Rb2K3NaO2Te (Pmm2, orthorhombic) | r2SCAN | formation energy -1.16 eV per atom
Pt4Pd (R-3m, rhombohedral) | PET-OMAD-S (machine-learned potential) | formation energy -0.02 eV per atom